Compound & System & Theory & Remark & Result \\
\hline
amorphous SiO2 with 4.1 F per nm² & N atom (bonded to C and Mo; one of 2 alike) of intact adsorbed Mo(NtBu)2(NMe2)2, coverage 0.69 per nm² & PBEsol ΔSCF on r²SCAN+rVV10 geometries & its lab check passed, but had no case like this; one small patch, and a learned potential made the glass; the surface is metastable, as it has a lower form & core-level N 1s binding energy (from the vacuum level of the adsorbate-free surface, calibrated to one measured line) 403.31 eV \\
(0001) surface of β-Si$_{3}$N$_{4}$ with NH$_{2}$ and NH coverages of 6.0 and 6.0 nm⁻² & N atom (in Cl4H3N2Si2; bonded to 2 H and N; donating an H bond to N) of the adsorbed product of the step N-Si(SiCl3)Cl2* + N2H4 → N-Si(SiCl3)Cl(NHNH2)* + HCl (earlier: Si2Cl6 binds at N-H and loses Cl as HCl; SiCl3 = trichlorosilyl), coverage 0.67 × 10¹⁴ cm⁻² & r²SCAN ΔSCF on r²SCAN+rVV10 geometries & its lab check passed, but had no case like this; the product may have lower forms & core-level N 1s binding energy (from the vacuum level of the adsorbate-free surface, calibrated to one measured line) 404.30 eV; core-level N 1s binding-energy shift (relative to the substrate's own line) 3.88 eV; initial-state part of the N 1s shift (relative to the substrate's own line) 2.57 eV; final-state (screening) part of the N 1s shift (relative to the substrate's own line) 1.31 eV \\